Simulation summary

Q: What does GGA-PBEsol give for GaLa2Te (#63)?
A: The ΔHf is -1.1 eV/atom.

Q: What does r²SCAN give for a Ni_{Fe} center in FeMnCr6 (#123) (site fraction 1/4) (remark: doubtful: the cells may be in different spin or electronic states, so their differences needn't come from the stated change)?
A: The lattice parameter a is 4.178 Å, the cell length c is 5.907 Å and the change in cell volume per atom is 0.585 %.

Q: What does HSE give for a Cl_{N} center in MoTaN (#129) (site fraction 1/8)?
A: The DOS within ~0.4 eV of EF is 0.237 states/eV per atom.

Task: estimate the HISS result for a V_{Mg}× center (13-fold site) in ZnAu2Mg4 (#166) (periodic cell with 28 atoms).
Answer: DOS within ~0.4 eV of EF 0.288 states/eV per atom

Task: estimate the rev-vdW-DF2 result for TiMoTe4 (#187).
Answer: DOS within ~0.4 eV of EF 0.426 states/eV per atom

Task: estimate the GGA-PBEsol result for the (11-20) surface of Be2MgP2 (#164) (7.3 Å thick).
Answer: EA 3.7 eV

Task: estimate the r²SCAN result for Bi2Se3 (P-1).
Answer: lattice parameter a 4.165 Å, b 7.393 Å and cell length c 10.38 Å

Q: What does GGA-PBEsol give for a V_{Cu}× center in CuYbSb (#194) (24-atom simulation cell, with respect to the elemental phases)?
A: The formation energy is -0.1 eV.

Task: estimate the HSE result for the (11-20) surface of BaPdP (P-6m2) (6.2 Å film) (remark: doubtful: it includes the strain energy of another functional's geometry).
Answer: γ_surf 0.8 J/m²

Q: What does HSE give for the (100) surface of MgS (#136) (10.2 Å thick)?
A: The γ_surf is 0.4 J/m².

Task: estimate the HISS result for the (110) surface of Cu2ScY (#123) (7.0 Å thick) (remark: doubtful: it includes the strain energy of another functional's geometry).
Answer: γ_surf 1.2 J/m²

Q: What does r²SCAN give for FeMo4Ta5 (#123)?
A: The lattice parameter a is 3.197 Å and the cell length c is 15.88 Å.

Q: What does GGA-PBEsol give for Cu8O7 (#119) (remark: doubtful: it relaxed to a cell whose proportions differ from the given one's by over 8%)?
A: The DOS within ~0.4 eV of EF is 0.608 states/eV per atom, the spin polarization near the Fermi level is -2.72 % and the highest spin moment of any atom is 0.246 μ_B.

Task: estimate the rMS-RPBEl result for a sheet of CoTeS (P3m1) (1 layer).
Answer: DOS within ~0.2 eV of EF 0.373 states/eV per atom

Q: What does GGA-PBEsol give for Sr2Au2Bi (P4/mbm)?
A: The cell volume per atom is 28 A^3/atom.

Q: What does r2SCAN+rVV10 give for the (110) surface of Mo4Cr (I4/m) (14.6 Å film)?
A: The DOS within ~0.2 eV of EF is 0.735 states/eV per atom.

Task: estimate the GGA-PBEsol result for a H_{i}× center in rocksalt SrS (#225) (sulfur-rich, 32 atoms/cell).
Answer: formation energy 1.8 eV

Q: What does HSE12s give for the (101) surface of CuMo4Nb5 (#123) (9.4 Å thick)?
A: The DOS within ~0.2 eV of EF is 0.679 states/eV per atom.

Q: What does rMGGAC give for the (010) surface of AgPtLa2Mg4 (#38) (11.0 Å thick)?
A: The DOS within ~0.2 eV of EF is 0.599 states/eV per atom.

Task: estimate the r²SCAN result for a C_{N}× center (site 3 of 4) in Zr5Hf2C3N4 (#8) (42-atom simulation cell, with respect to the elemental phases).
Answer: formation energy 1.4 eV

Task: estimate the PET-MAD-S 1.6 (machine-learned potential) result for the (110) surface of Mo5W4 (#139) (13.3 Å thick).
Answer: γ_surf 3.2 J/m²

Q: What does r²SCAN give for the (10-10) surface of GaHf6Sb2 (#189) (13.0 Å thick)?
A: The DOS within ~0.2 eV of EF is 0.829 states/eV per atom.

Q: What does HSE give for Pb4CaTe4Se (#87)?
A: The theoretical band gap Eg is 1.6 eV.

Q: What does GGA-PBEsol give for a V_{U}× center in Co2USi2 (#69) (periodic cell with 30 atoms)?
A: The average outward relaxation of the first-neighbor shell around the defect is -0.007 Å and the maximum atomic displacement in the host lattice is 0.146 Å.